Calculated properties

Formula & Case & Method & Remark & Result \\
\hline
m-ZrO₂ & O-site Te, on the O site with 4 Zr neighbours at a mean 2.21 Å, net spin 1 μB at charge +5 and 0 μB at charge +4, in a metastable form at charge +5 & HISS + one-dimensional multiphonon theory with HSE06 coupling & it has rearranged away from the named sites; one charge is never the lowest (negative U); an unsure charge correction; the host also self-traps holes; the repulsion is overstated; such values missed their lab check badly, and real capture can be far faster & hole capture cross-section σ_p at 300 K via direct multiphonon emission, defect charge q = +4 before capture 2.6e-23 cm² \\
decomposition of surface-bound MoOI₃ to surface-bound MoOI₂ and iodine adatom on Mo(321) & - & rev-vdW-DF2 & the barrier may be too low, as DFT didn't follow the whole path & breaking Mo-I bond distance at the TS 3.24 angstrom; ν‡ (magnitude of the imaginary frequency, fixed slab) 25 1/cm; net charge on the adsorbate at the saddle point (Bader partitioning) -1.67 e; ZPVE correction to the forward barrier height -0.01 eV \\
(010) face of MnP-type PdSi with an isolated N adatom in each surface cell & 137 Å² surface cell & DFT-r2SCAN & - & average interfacial Pd-N bond length (added atoms to substrate) 2.40 angstrom; average interfacial Si-N bond length (added atoms to substrate) 1.73 angstrom \\
gas-phase ligand exchange Ru(C2H5)Cp(CO)2 + Si2H6 → RuHCp(CO)2 + CH3CH2SiH2SiH3 & - & ωB97M-V//ωB97X-D3(BJ) & not checked against measurements & enthalpy of reaction at 298 K -63.2 kJ mol⁻¹; Δ_rG(100 °C, 1 bar) -72.6 kJ mol⁻¹; Δ_rG(200 °C, 1 bar) -74.9 kJ mol⁻¹; Δ_rG(300 °C, 1 bar) -77.1 kJ mol⁻¹; Δ_rG(400 °C, 1 bar) -79.3 kJ mol⁻¹ \\
Rh_4/θ-TaN(0001):NH (1 ML, on the next N sites) & lowest form found, unreacted with the surface & r2SCAN+rVV10 & this method missed its lab check; rests on an intact structure that is metastable against reacting with the surface; the program warned about an electronic state; the slab's magnetism may be an artefact; an idealized termination & energy gain per atom on clustering of isolated adatoms (positive if clustering is favourable) 1.17 eV; energy to remove one atom from the cluster as an isolated adatom 2.15 eV; E/atom above the bulk metal 2.80 eV; E_b/n relative to isolated gas-phase atoms (positive = bound) 2.99 eV; binding energy relative to separate adsorbed clusters of 2 and 2 atoms (positive if bound) 3.24 eV \\
the aqueous reaction H2O2 + Sn(OH)3(NHSn(OH)3) → Sn(OH)3(OOH) + Sn(OH)3(NH2) & undissociated molecules at 1 mol/L in pure water, no explicit solvent & LC-ωPBE-D3(BJ)/SMD//B3LYP-D4 & checked against only a few measurements & free energy of reaction ΔG_r (T = 25 °C) 7.2 kJ mol⁻¹ \\
near-interfacial oxygen vacancy in the Al₂O₃/Ge(001) system & 1.4 Å into the amorphous Al2O3 from interface 1, the upper (001) face of Ge against Al2O3, at a site bonded to 1 Al + 1 Ge & DFT-r2SCAN & one site in one model; a metastable level in HSE06; includes a wider rearrangement of the stack; the carrier is trapped on other atoms nearby; not converged with the cell's size; a lower structure may be missing; the same calculation in HSE06 missed its lab check & thermodynamic charge-state transition energy (+2/+1) from the top of the germanium valence band 0.18 eV \\
low-density non-crystalline InGaZnO₄ (mass density 4.75 g/cm³) & O atom (neighbours In at 2.06 Å (which has 4 O), In at 2.16 Å (5 O), Zn at 2.16 Å (4 O), In at 2.34 Å (6 O); 2.42 Å from the defect) at an O vacancy (charge +2; the missing O was bonded to 2 In and 2 Zn; nearest metals Zn at 1.9 Å, Zn at 2.3 Å, In at 2.3 Å, In at 3.0 Å and Zn at 3.3 Å) & LAK on r2SCAN geometries & such values missed their lab check; a learned potential made the glass; the structure isn't a minimum in HSE06; includes a lasting rearrangement of the glass & ¹⁷O quadrupolar coupling constant C_Q 1.90 MHz; EFG tensor asymmetry 0.61 \\